compound  system  functional  remark  pKa value at 25 °C  standard reaction Gibbs energy at 25 °C [kJ/mol]
reaction [Sn(CH3N5)(OH)(H2O)2]⁺(aq) ⇌ [Sn(CH2N5)(OH)(H2O)2](aq) + H⁺(aq)  ligand, in any protonation state: 5-aminotetrazolate  ωB97M-V/SMD//B3LYP-D4 with no outer waters and a literature proton hydration energy  this method missed its lab check; the method's mean absolute error on like measurements is 4.1 log units  3.9  22.0